{"formula": "La2Rh3Zn", "sg": "R-3m, rhombohedral", "case": "Cu(Zn) center, 1 out of 4", "xc": "optB88-vdW", "density of states within about 0.4 eV of the Fermi level [states/eV per atom]": 0.499}
{"formula": "ZrVNi", "sg": "Amm2", "case": "neutral Ni vacancy (next to 2 Ni, 4 V and 6 Zr), 36-atom cell", "xc": "r2SCAN meta-GGA", "density of states within about 0.4 eV of the Fermi level [states/eV per atom]": 1.134}
{"formula": "Cu6PdZn", "sg": "P-6m2, hexagonal", "case": "Ag(Zn) center, 1 out of 6", "xc": "DFT (PBEsol)", "density of states within about 0.4 eV of the Fermi level [states/eV per atom]": 0.328}
{"formula": "AlCa2Rh4Si3", "sg": "C222, orthorhombic", "xc": "optB88-vdW", "density of states within about 0.4 eV of the Fermi level [states/eV per atom]": 0.453}
{"formula": "AlGa2Hf3NiRh2", "sg": "Cm, monoclinic", "case": "neutral N(i) center, periodic cell with 27 atoms", "xc": "r2SCAN meta-GGA", "density of states within about 0.4 eV of the Fermi level [states/eV per atom]": 0.448}
{"formula": "Fe2Mg", "sg": "Fd-3m, cubic", "case": "neutral V(Mg) center, periodic cell with 24 atoms", "xc": "r2SCAN meta-GGA", "density of states within about 0.4 eV of the Fermi level [states/eV per atom]": 0.755, "spin polarisation near the Fermi level [%]": -55.60, "net spin moment of the cell [μB]": 41.57, "largest spin moment on one atom [μB]": 2.803}
{"formula": "CaF2-type CoSi2", "case": "Cr(Co) center, 1 out of 8", "xc": "r2SCAN meta-GGA", "density of states within about 0.4 eV of the Fermi level [states/eV per atom]": 0.346}
{"formula": "Hf2PtSi2", "sg": "P4/mbm, tetragonal", "xc": "r2SCAN+D3(BJ)-ATM", "density of states within about 0.4 eV of the Fermi level [states/eV per atom]": 0.343}
{"formula": "Heusler GeLiNi2", "sg": "Fm-3m, cubic", "case": "Pt(Ni) center, 1 out of 16", "xc": "r2SCAN+rVV10", "density of states within about 0.4 eV of the Fermi level [states/eV per atom]": 0.566}
{"formula": "AgAu4Ga2La", "sg": "R-3m, rhombohedral", "xc": "r2SCAN+D3(BJ)", "remark": "doubtful", "density of states within about 0.4 eV of the Fermi level [states/eV per atom]": 0.331}
{"formula": "Al4Au4Ba3", "sg": "I-42m, tetragonal", "xc": "TASK", "density of states within about 0.4 eV of the Fermi level [states/eV per atom]": 0.591}
{"formula": "ScTaAl4", "sg": "F-43m", "case": "neutral Ta vacancy, 24-atom cell", "xc": "OFR2", "remark": "doubtful", "density of states within about 0.4 eV of the Fermi level [states/eV per atom]": 0.275}
{"formula": "Mn4NbZr", "sg": "F-43m, cubic", "case": "Cr(Nb) center, 1 out of 4", "xc": "N12", "density of states within about 0.4 eV of the Fermi level [states/eV per atom]": 1.486, "spin polarisation near the Fermi level [%]": 10.36, "net spin moment of the cell [μB]": 9.799, "largest spin moment on one atom [μB]": 0.711}
{"formula": "MgLa2MnC", "sg": "P4/mmm", "case": "Ge substituting for C, 1 in 6", "xc": "BEEF-vdW", "density of states within about 0.4 eV of the Fermi level [states/eV per atom]": 0.912, "spin polarisation near the Fermi level [%]": -13.90, "net spin moment of the cell [μB]": 11.7, "largest spin moment on one atom [μB]": 2.934}
{"formula": "Cu2TaZn3", "sg": "P4/mmm, tetragonal", "case": "neutral Cu(Ta) center, periodic cell with 24 atoms", "xc": "r2SCAN meta-GGA", "density of states within about 0.4 eV of the Fermi level [states/eV per atom]": 0.347}
{"formula": "GaNi7P2", "sg": "I4/mmm, tetragonal", "xc": "HSE06 hybrid DFT", "density of states within about 0.4 eV of the Fermi level [states/eV per atom]": 0.297}
{"formula": "Co2Ge2Lu", "sg": "I4/mmm, tetragonal", "case": "Ga(Ge) center, 1 out of 10", "xc": "r2SCAN meta-GGA", "density of states within about 0.4 eV of the Fermi level [states/eV per atom]": 0.520}
{"formula": "BiTi6Zn", "sg": "Pm-3, cubic", "case": "neutral Zn(Bi) center, periodic cell with 32 atoms", "xc": "rVV10", "density of states within about 0.4 eV of the Fermi level [states/eV per atom]": 1.410}
{"formula": "L21 AlCu2Ti", "xc": "optB86b-vdW", "density of states within about 0.4 eV of the Fermi level [states/eV per atom]": 0.463}
{"formula": "Co2In3", "sg": "P-3m1, trigonal", "case": "neutral V(Co) center, periodic cell with 30 atoms", "xc": "HSE06 hybrid DFT", "density of states within about 0.4 eV of the Fermi level [states/eV per atom]": 0.250, "spin polarisation near the Fermi level [%]": -21.53, "largest spin moment on one atom [μB]": 1.811}
{"formula": "Nb3TaW4", "sg": "Pmmm, orthorhombic", "case": "Mo(W) center (next to 8 Nb), 25% Mo doping", "xc": "AM05", "density of states within about 0.4 eV of the Fermi level [states/eV per atom]": 0.737}
{"formula": "Se4Ti3", "sg": "P63/m, hexagonal", "case": "N(Se) center (6-fold site), 1 out of 16", "xc": "DFT (PBEsol)", "remark": "doubtful: the average over energy may be far from the value at the Fermi level itself, and can even change the other way", "density of states within about 0.4 eV of the Fermi level [states/eV per atom]": 0.568}
{"formula": "BaBi2Pd4", "sg": "P42/mnm, tetragonal", "xc": "r2SCAN meta-GGA", "density of states within about 0.4 eV of the Fermi level [states/eV per atom]": 0.529}
{"formula": "Sr3FeN3", "sg": "P63/m", "case": "neutral Fe vacancy, 28-atom cell", "xc": "HSE06 hybrid DFT", "density of states within about 0.4 eV of the Fermi level [states/eV per atom]": 0.116, "net spin moment of the cell [μB]": 0.000, "largest spin moment on one atom [μB]": 1.889}
{"formula": "Pd2ScTi", "sg": "P4/mmm, tetragonal", "case": "neutral V(Ti) center, periodic cell with 32 atoms", "xc": "DFT (PBEsol)", "density of states within about 0.4 eV of the Fermi level [states/eV per atom]": 1.060}
{"formula": "N3W2", "sg": "P63/mmc, hexagonal", "xc": "rVV10", "density of states within about 0.4 eV of the Fermi level [states/eV per atom]": 0.403}
{"formula": "Ca3CuIn3Si2", "sg": "P31m, trigonal", "case": "neutral Si(In) center, periodic cell with 27 atoms", "xc": "DFT (PBEsol)", "density of states within about 0.4 eV of the Fermi level [states/eV per atom]": 0.303}
{"formula": "RhCo6", "sg": "I4/mmm", "case": "Ni substituting for Co (site 2 of 3), 1 in 30", "xc": "MS0", "density of states within about 0.4 eV of the Fermi level [states/eV per atom]": 0.776, "spin polarisation near the Fermi level [%]": -38.19, "net spin moment of the cell [μB]": 55.96, "largest spin moment on one atom [μB]": 1.897}
{"formula": "La2Pt3As", "sg": "Fmmm", "case": "Bi substituting for As, 1 in 6", "xc": "DFT (PBEsol)", "density of states within about 0.4 eV of the Fermi level [states/eV per atom]": 0.503}
{"formula": "Al2HfSc9", "sg": "P4/mmm, tetragonal", "case": "neutral V(Sc) center (site 1 of 4), periodic cell with 24 atoms", "xc": "vdW-DF-C09", "density of states within about 0.4 eV of the Fermi level [states/eV per atom]": 1.375}
{"formula": "Al5MoTi2", "sg": "P4/mmm, tetragonal", "xc": "HISS", "density of states within about 0.4 eV of the Fermi level [states/eV per atom]": 0.312}
{"formula": "AuGa4Pd3Sr2", "sg": "P-4m2, tetragonal", "case": "Al(Ga) center (site 1 of 3), 1 out of 16", "xc": "r2SCAN+SOC", "density of states within about 0.4 eV of the Fermi level [states/eV per atom]": 0.482}